Task: estimate the r2SCAN+rVV10 result for CePdAs (P63/mmc) (remark: the magnetic order is undecided).
Answer: magnetization M 0.34 μ_B/atom

Q: What does r2SCAN+rVV10 give for In2GeTe (I-42d, tetragonal)?
A: The incompressibility is 45 GPa.

Q: What does DFT (PBEsol) give for VMo3 (Fm-3m, cubic)?
A: The incompressibility is 264 GPa.

Q: What does r2SCAN meta-GGA give for the (110) facet of cubic Zn2Ti3O8?
A: The γ_surf is 0.76 J/m^2.

Task: estimate the r2SCAN meta-GGA result for Hf2AlGe3 (Amm2, orthorhombic).
Answer: mass per unit volume 9.44 g cm⁻³, energy above the convex hull of competing phases -5 meV/atom, cohesive energy of the solid 5.17 eV per atom and DOS at EF 0.23 per eV per atom

Q: What does HSE06+D3 give for Sc16In15SbS48 (P1, triclinic)?
A: The heat of formation is -1.40 eV per atom.

Task: estimate the HSE06 hybrid DFT result for Cd2TeS (P-4m2).
Answer: theoretical energy gap 1.38 eV

Q: What does r2SCAN meta-GGA give for Fe64RhSi63 (Pm-3m)?
A: The mass per unit volume is 6.94 g cm⁻³, the energy above the convex hull of competing phases is 27 meV/atom, the cohesive energy of the solid is 4.93 eV per atom and the DOS at EF is 0.14 per eV per atom.

Q: What does r2SCAN meta-GGA give for MgAl2Te4 (I-4, tetragonal)?
A: The elastic shear modulus is 17 GPa and the Young's modulus of elasticity is 42 GPa.

Task: estimate the r2SCAN+U+rVV10 result for MnTaOF5·4H2O (P2_1, monoclinic).
Answer: elastic shear modulus 16 GPa and Young's modulus of elasticity 37 GPa

Task: estimate the r2SCAN+rVV10 result for 1T-RhTe2 (P-3m1).
Answer: magnetization M 0.00 μ_B/atom

Task: estimate the r2SCAN+rVV10 result for ZnAl4As4Se (R3m, rhombohedral).
Answer: flatness of the equilibrium crystal shape 1

Q: What does r2SCAN meta-GGA give for M'-LuTaO4 (P2/c)?
A: The STH level depth is 1.81 eV and the self-trapping energy of the hole polaron is 0.467 eV.

Q: What does r2SCAN+rVV10 give for Sc2BiTe (P-6m2)?
A: The incompressibility is 67 GPa.

Q: What does r2SCAN+rVV10 give for ScTaC (Pmmn, orthorhombic)?
A: The magnetization M is 0.00 μ_B/atom.

Q: What does r2SCAN meta-GGA give for the (210) facet of ordered ZnSiAs0.5P1.5 (C2, monoclinic)?
A: The γ_surf is 0.96 J/m^2.

Q: What does the spin-polarised Bethe-Salpeter equation (on G0W0's levels from HSE06) give for Ca2BiMnO6 (Cmc2_1, orthorhombic)?
A: The BSE energy of the first d-d exciton is 1.47 eV.

Q: What does r2SCAN meta-GGA give for ThCo2Ge2 (I4/mmm) (no spin)?
A: The mass per unit volume is 10.00 g cm⁻³, the cohesive energy of the solid is 5.12 eV per atom and the DOS at EF is 1.019 per eV per atom.

Q: What does DFT-LDA give for AgZn2InS4 (I-42m)?
A: The magnetization M is 0.00 μ_B/atom.

Task: estimate the HSE06 hybrid DFT result for In2TiO5 (Pnma, orthorhombic).
Answer: theoretical Eg^dir 3.77 eV

Q: What does r2SCAN meta-GGA give for Ti2Si (P6_3/mmc, hexagonal) (remark: the magnetic order is undecided)?
A: The maximum magnetic moment on an individual atom is 0.27 Bohr magnetons, the Js is 0.00 T, the magnitude of the spin polarisation P at the Fermi energy is 0.00 % and the magnetic energy difference ΔE = E_other − EFM (lowest-energy other order) is -2 meV per magnetic atom.

Task: estimate the r2SCAN meta-GGA result for ZrSi2-type HfSi2 (substrate: Si(001)).
Answer: in-plane strain for the best simple epitaxial match to the silicon (001) substrate 5.7 % and smallest commensurate supercell area on Si(001) with at most 2% strain 119 Å²

Q: What does HSE06 hybrid DFT give for Ca2Sn3O8 (C2/m)?
A: The HSE06 Fermi surface complexity factor for electrons is 1, the HSE06 conduction-band effective mass in the light-mass direction is 0.33 m_0, the maximum eigenvalue of the electron effective mass tensor at the HSE06 level is 0.45 m_0, the assured electron Fermi-surface complexity factor Nv*K* at the HSE06 level is 1, the assured DOS mass md* for electrons from HSE06 is 0.38 m_0 and the smallest vertical energy difference, up to 5 eV, between the electron band and the next band near the conduction band edge in HSE06 is 3.42 eV.

Task: estimate the r2SCAN meta-GGA result for the (31-1) surface of Zr2Cu (C2/m).
Answer: work function 3.81 eV

Q: What does HSE06 hybrid DFT give for Sr3P2 (C2/m, monoclinic)?
A: The theoretical energy gap is 2.25 eV.

Task: estimate the the study of adsorption in HSE06+D4 (starting from r2SCAN's structures) result for the (10-10) facet of AlTi2V2N3 (P6_3/mmc, hexagonal).
Answer: adsorption energy ΔE_H calculated with HSE06+D4 -0.75 eV, adsorption energy ΔE_Cl calculated with HSE06+D4 -1.92 eV and E_ads(H) − E_ads(Cl) (HSE06+D4) 1.17 eV

Task: estimate the r2SCAN+rVV10 result for RhIn31Sb32 (P-43m).
Answer: mass per unit volume 5.71 g cm⁻³, energy above the convex hull of competing phases 36 meV/atom, cohesive energy of the solid 2.95 eV per atom and DOS at EF 0.11 per eV per atom

Q: What does r2SCAN meta-GGA give for the (311) surface of MnIr2 (Cmmm) (no spin)?
A: The work function is 5.34 eV.

Q: What does r2SCAN meta-GGA give for Ti15NbN16 (Im-3m, cubic)?
A: The elastic shear modulus is 201 GPa and the Young's modulus of elasticity is 492 GPa.

Task: estimate the r2SCAN meta-GGA result for Ca5ZnO6 (C2/m, monoclinic).
Answer: volume per atom 13.1 Å3/atom

Task: estimate the r2SCAN+rVV10 result for the (001) facet of ordered Mg0.75Cd0.25Te (P-4m2, tetragonal).
Answer: γ_surf 0.46 J/m^2

Q: What does r2SCAN meta-GGA give for interstitial H in Hf8N5 (P-4m2, tetragonal)?
A: The H binding energy (one added atom) is 0.32 eV, the ΔV on adding one H atom is -0.4 Å^3 and the net cell magnetic moment change ΔM for one added H atom is 0.00 Bohr magnetons.